{"compound": "(101) surface of α-cristobalite SiO₂ with 4.9 Q³ silanols/nm²", "system": "band of the Si-O stretch of OH bonded to Si (mixed with the motion of the slab's own bonds; bend of OH bonded to Si; 5 modes per cell) at the reacting site before the step Hf-O-H* + TiCl4 → Hf-O-TiCl3* + HCl (earlier: HfCl4 binds at O-H and loses Cl as HCl, then H2O replaces the grafted group's Cl with OH, releasing HCl (three times)), lateral cell size 1.6 nm²", "method": "DFT (PBEsol)", "mean length of the stretching bonds [Å]": 1.629}
{"compound": "NH₂/NH-terminated β-Si₃N₄(0001) (6.0 NH₂ nm⁻², 6.0 NH nm⁻²)", "system": "band of the Hf-N stretch of NH2 bonded to Hf (the lower in wavenumber of 2 such; one mode per cell) at the reacting site before the step N-HfCl(NH2)2* + NH3 → N-Hf(NH2)3* + HCl (earlier: HfCl4 binds at N-H and loses Cl as HCl, then NH3 replaces the grafted group's Cl with NH2, releasing HCl (twice)), lateral cell size 1.5 nm²", "method": "r2SCAN+rVV10", "mean length of the stretching bonds [Å]": 2.133, "Cartesian force constant between the bond's two atoms (along the bond) [eV/Å²]": 10.2}
{"compound": "hydroxylated m-HfO₂(1̄11) with 2.3 terminal and 2.3 bridging OH groups per nm²", "system": "band of the antisymmetric Hf-O stretch of O bonded to four Hf (mixed with the Hf-O stretch of OH bonded to two Hf; one mode per cell) at the reacting site after the step O-HfCl3* + H2O → O-HfCl2(OH)* + HCl (earlier: HfCl4 binds at O-H and loses Cl as HCl), lateral cell size 1.3 nm²", "method": "rev-vdW-DF2", "remark": "the product may have lower forms", "mean length of the stretching bonds [Å]": 2.239}
{"compound": "amorphous InGaZnO₄ surface carrying 6.9 × 10¹⁴ OH/cm²", "system": "band of the Ga-O stretch of OH bonded to Ga and Hf (mixed with the Hf-O stretch of OH bonded to Ga and Hf; one mode per cell) at the reacting site after the step O-HfCl3* + H2O → O-HfCl2(OH)* + HCl (earlier: HfCl4 binds at O-H and loses Cl as HCl), lateral cell size 1.2 nm²", "method": "rev-vdW-DF2", "remark": "one small patch, and a learned potential made the glass; other bonds also changed, which the equation doesn't show; the product may have lower forms", "mean length of the stretching bonds [Å]": 2.001}